We ran r2SCAN on MgH4C4O6 (No. 15) and found that its elastic constant C46 is -3.9 GPa. When CaScO(AsO4) (C2/c) is calculated with r2SCAN (remark: elastically unstable), the elastic constant C46 is 38.1 GPa.